Formula; Symmetry; Functional; Result
KCu2MoBr8; P-1; r2SCAN+U+rVV10; theoretical Eg (direct) 0.70 eV
C6H6BBrO2; P-1; r2SCAN+SOC; "valence-band spin splitting 0.00 meV; valence-band linear Rashba/Dresselhaus spin-splitting coefficient 0.00 eV Å; conduction-band spin splitting 0.00 meV; spin-splitting parameter α of the conduction band 0.00 eV Å"